Simulation summary

compound, symmetry, system, method, remark, result
gaseous Co(OH)(CO)2, -, -, ωB97M-V//ωB97X-D3(BJ), -, multiplicity of the most stable spin state 3
4H-CSi, P6_3mc, "Mo_i, 4H polytype, charge +3, spin 3/2, about C3v symmetry, nucleus: Si with 4 C at 1.87 to 1.88 Å, 3.97 Å from the atom with the most spin, mean of 3 alike", r2SCAN on HSE06 geometries, the ground state is unsure, Voronoi spin population of the atom 0.008 electrons
reaction 1/2 [NiCl2]2(g) + chd(g) → Ni(s) + C6H6(g) + 2 HCl(g), -, "chd: 1,3-cyclohexadiene", optB88-vdW//rev-vdW-DF2, "this method missed its lab check, putting depositions too far uphill", electronic reaction energy ΔE_r -0.97 eV; ΔG at 200 °C with each gas at 1 bar -1.88 eV; ΔG at 300 °C with each gas at 1 bar -2.03 eV; ΔG at 400 °C with each gas at 1 bar -2.19 eV
"a-HfO2 with each replaced O exchanged for 2 Br, 2.5 per nm², starting from the bare surface", -, "recoil ejection of Hf from the surface, kick along the outward normal to the Hf atom, which has 3 Hf-O and 4 Hf-Br bonds to the surface and lies 1.62 Å below the highest atom, 1.19 nm² cell at 0 K, one trajectory after a recoil of 12.24 eV, the departing fragment being the kicked atoms with any ligands that hung on them, less any that have broken away", r2SCAN molecular dynamics, "may be off, as the trajectory didn't conserve energy well; a learned potential made the glass", "kinetic energy of the leaving fragment in the normal direction, t = 15.48 fs 10.09 eV; kinetic energy of the leaving fragment in the normal direction, t = 32.93 fs 6.19 eV; kinetic energy of the leaving fragment in the normal direction, t = 53.93 fs 3.14 eV; kinetic energy of the leaving fragment in the normal direction, t = 86.93 fs 1.29 eV; kinetic energy of the leaving fragment in the normal direction, t = 143.93 fs 0.33 eV; kinetic energy of the leaving fragment in the normal direction, t = 275.92 fs 0.74 eV"
surface step Nb(CH3)3Cl2* + Si* → Nb(CH3)3Cl* + SiCl* on the Si-terminated NbSi2(10-12) surface carrying 13.7 preadsorbed Si per nm², -, surface cell area 1.53 nm², harmonic transition-state theory on optB88-vdW//rev-vdW-DF2, "the same calculation in rev-vdW-DF2 missed its lab check on clean surfaces' barriers; an adsorbed state may be short-lived; a ligand has nearly left the adsorbed molecule; the surface itself rearranges; the layer has a lower arrangement that the search missed; may be too fast, as any rise to the separated fragments isn't counted", log10 of the forward rate constant in site⁻¹ s⁻¹ at 200 °C and unit coverages 1.9; log10 of the forward rate constant in site⁻¹ s⁻¹ at 300 °C and unit coverages 3.7; log10 of the forward rate constant in site⁻¹ s⁻¹ at 400 °C and unit coverages 5.0
ordered AlSb0.75As0.25, P-43m, "Pt_Al, ordered alloy", HSE, -, full width at half maximum of the emission band at 300 K for hole capture at charge -1 0.21 eV
BiSbTe3, P2/m, "Pb_Bi, chemically ordered alloy, elemental reservoirs (Δμ_i = 0 for all species)", HSE, an unsure finite-size correction; not checked against measurements, formation energy with the Fermi level at midgap -0.31 eV; favoured charge state with the Fermi energy at the middle of the band gap -1 e; defect formation energy at the valence band maximum (q = -1) 0.01 eV
wurtzite Al0.67Sc0.33N(0001) thin-film capacitor with its top and bottom Al(111) electrodes shorted together, -, "8 cation planes thick, ordered alloy with zigzag chains of the rarer cation, fcc Al strained to fit the film, abrupt single-domain model, polarized from bottom to top, with one N vacancy in the outermost layer at the bottom interface, one per 55 Å², neutral cell, planes counted from the interface that the polarization points away from", r2SCAN+rVV10, not checked against measurements; an electrode reconstructed, polar cation–anion off-centring along the film normal in cation layer 1 0.45 Å; polar cation–anion off-centring along the film normal in cation layer 2 0.51 Å; polar cation–anion off-centring along the film normal in cation layer 3 0.52 Å; polar cation–anion off-centring along the film normal in cation layer 4 0.51 Å; polar cation–anion off-centring along the film normal in cation layer 5 0.51 Å; polar cation–anion off-centring along the film normal in cation layer 6 0.51 Å
gaseous CuCl2, -, name: copper dichloride, r2SCAN-D4//ωB97X-D3(BJ), the double hybrid and the other functionals disagree, AEA 3.77 eV
amorphous In-Ga-Zn oxide (In:Ga:Zn = 4:1:1), -, "Zn atom (with a share of the trapped electrons; neighbours O at 1.90, 2.03 and 2.15 Å; nearest metal Ga at 2.41 Å; 1.73 Å from the defect) at an O vacancy (charge 0; the missing O was bonded to 2 In, 1 Ga and 1 Zn; nearest metals Zn at 1.7 Å, Ga at 2.0 Å, In at 2.4 Å, In at 2.6 Å and Ga at 3.2 Å)", HSE06 on r2SCAN geometries, such values missed their lab check; a learned potential made the glass, ⁶⁷Zn quadrupole coupling C_Q (eQV_zz/h) 28.3 MHz; η_Q 0.49
bare RuAl(110), -, "C atom (bonded to 2 H and C, and to Ru of the surface) of intact adsorbed (2,4-dimethylpentadienyl)(ethylcyclopentadienyl)ruthenium, coverage 1.00 per nm²", RPBE ΔSCF on r2SCAN+rVV10 geometries, "its lab check passed, but had no case like this; partly dissociated, with a bond stretched by over 18%", "E_B(C 1s) (E_F = 0, calibrated to one experimental line) 283.90 eV"
gas-phase dissociative electron attachment e⁻ + V(NtBu)H3 → V(NtBu)H2 + H⁻, -, -, PBE0-D3(BJ)//ωB97X-D3(BJ), not checked against measurements; the double hybrid and the other functionals disagree, thermodynamic threshold energy at 0 K 1.56 eV
c-In2O3, -, "Ag_In, charge -1, spin 1/2, on the In site with 6 O at a mean 2.19 Å, about C2 symmetry, nucleus: O with 3 In at 2.13 to 2.18 Å and 1 Ag at 2.29 Å, 2.29 Å from the atom with the most spin, mean of 2 alike", HSE, -, a_iso(¹⁷O) -35.5 MHz; anisotropic ¹⁷O hyperfine coupling constant b (A∥ = a + 2b) -16.9 MHz; ¹⁷O quadrupole coupling constant 1.07 MHz; quadrupolar asymmetry parameter η_Q 0.63; Voronoi spin population of the atom 0.099 electrons; PAW-sphere s spin population of the atom 0.005 electrons
Ir(111) with one fcc-bound O atom per four top-layer Ir atoms (2×2 periodicity), -, "I atom (bonded to Ti, and to 3 Ir of the surface; one of 2 alike) of intact adsorbed TiI4, 0.98 nm⁻² coverage", RPBE ΔSCF on r2SCAN+rVV10 geometries, "its lab check passed, but had no case like this; at best metastable, as a reacted form is lower; a bond of the surface opens", "E_B(I 3d5/2) (E_F = 0, calibrated to one experimental line) 619.79 eV"
diamond (C), -, "Mo_C, charge -1, spin 1/2, about D2d symmetry, nucleus: C with 4 C at 1.53 to 1.55 Å, 4.38 Å from the atom with the most spin, mean of 4 alike", r2SCAN on HSE06 geometries, in a test radical the isotropic part was over 25% off the all-electron value, isotropic ¹³C hyperfine coupling constant 2.95 MHz; ¹³C anisotropic hyperfine parameter b (A∥ = a + 2b) 0.26 MHz
adsorbate-free Ta (110) facet, -, "surface Ta atom (bonded to 10 Ta, and to 2 F of the adsorbate; level with the adsorbate-free surface's top heavy atom) beside reacted WF6 (split into F4W (on Ta) and 2 × F (on Ta)), 0.81 nm⁻² coverage", r2SCAN+rVV10, other products may be lower, minimum bond distance r_min(Ta–Ta) 2.79 Å; largest bond length d(Ta–Ta) 3.30 Å; d_min(Ta_surf–F_ads) 2.17 Å; Ta-F bond length to adsorbate (max) 2.20 Å
ordered Mg0.5Zn0.5O, Pmc2_1, "Rh_Zn, ordered alloy", r²SCAN, -, "minimum Rh–O interatomic distance in charge state 0 2.13 Å; distance of the Rh atom from the lattice site, charge 0 0.06 Å"
HfSiO4, I41/amd, "La on Hf's site next to La on Hf's site, charge 0, spin 1, about C1 symmetry, nucleus: La with 8 O at 2.27 to 2.52 Å, part of the defect, 6.05 Å from the atom with the most spin", r2SCAN on HSE06 geometries, the defect's images may have set the spin's place; the isotropic part lacks core polarization, ¹³⁹La isotropic hyperfine coupling constant -0.28 MHz; anisotropic ¹³⁹La hyperfine coupling constant b (A∥ = a + 2b) 26.1 MHz
bilayer of MoSSe (S-Mo-Se from the bottom) on MoSSe (Se-Mo-S from the bottom) sliding from AbA BcB to AbA CaC stacking, -, "ε_biaxial = +4%, registry given bottom first, anions in caps", r2SCAN+rVV10, not checked against measurements, "shear DW energy (FK model) 0.851 eV/nm; E_DW (tensile wall, FK model) 1.389 eV/nm; tensile DW width (FK model) 5.62 nm"
NbOI2-structured monolayer NbOBr2, -, "at +2% strain along the halogen-bridged axis with the other axis held, in a form with no polar shift, on the polar form's lattice", HSE06 on r2SCAN+rVV10 geometries, not checked against measurements, energy referenced to the polar configuration 63.44 meV per 8-atom cell
α-Ga2O3 (R-3c) doped with H on 2.08% of the O sites (1.3×10²¹ cm⁻³), -, "neutral dopants on a regular lattice, r2SCAN cell of the dopant-free crystal, SOC off", HSE06 on r2SCAN geometries, "this method missed its lab check; the mass is rough, as the band is strongly mixed", electron optical mass 0.595 m_e; ω_p (unscreened) 1.73 eV
a-InZnO (In:Zn = 1:2), -, "In atom (bonded to 6 O; 2.61 Å from the defect) at interstitial H (charge +1; as a hydroxyl; nearest metals Zn at 2.3 Å, In at 2.5 Å, In at 2.6 Å, In at 2.8 Å and In at 2.9 Å)", r²SCAN, "such values missed their lab check, which had only other elements; a learned potential made the glass", quadrupole coupling constant C_Q of ¹¹⁵In 76 MHz; η_Q 0.67
adsorbate-free Cu (110) facet, -, "O atom (in ClMoO2; bonded to Mo, and to Cu of the surface) of the adsorbed product of the step MoO2Cl2 → MoO2Cl* + Cl*, 0.93 nm⁻² coverage", r2SCAN ΔSCF on r2SCAN+rVV10 geometries, not checked against measurements; not fully relaxed in its magnetic state; the product may have lower forms, "ΔBE(O 1s) vs. O bonded to Mo in MoO2Cl2(g) (adsorbate-free surface work function Φ added) -3.71 eV; O 1s BE shift, initial-state part (adsorbate-free surface WF added, reference: O bonded to Mo in gas-phase MoO2Cl2) -0.72 eV; O 1s BE shift due to final-state effects, referenced to O bound to Mo in MoO2Cl2 vapor (WF of the adsorbate-free surface added to the BE) -2.99 eV"
interstitial O near the interface of amorphous Al2O3 on amorphous InGaZn4O7, -, "4.3 Å into the amorphous InGaZn4O7 from interface 1, bonded to 1 Ga + 1 In + 2 Zn at charge 0, bonded to 2 Al + 1 In + 1 Zn at charge -2, Fermi level at the VBM of amorphous InGaZn4O7, against O2 molecules", r²SCAN, one site in one model; includes a wider rearrangement of the stack; not converged with the cell's size; its depth differs with its charge; not checked against measurements, E_form(q = -2) 2.16 eV